Calculated properties

Compound; Case; Functional; Length of the shorter of the two new Si–Si bonds in the product [angstrom]; Newly formed Si–Si bond length in the product (longer of two) [angstrom]
otherwise H-covered Si(110); reaction Si4H10(g) → Si2H5* + Si2H5* (dissociative adsorption) at two bonded surface atoms (bare Si and bare Si), 1.25 nm² cell; r2SCAN+rVV10; 2.36; 2.36